Simulation summary

We ran PET-OMAD-S+D3(BJ) (machine-learned potential) on CsKS in F-43m and found that its shear modulus (Hill average) is 4.13 GPa, its Young's modulus (Hill average) is 11.53 GPa, its elastic constant C11 is 29.00 GPa, its elastic constant C12 is 13.18 GPa and its elastic constant C44 is 2.59 GPa.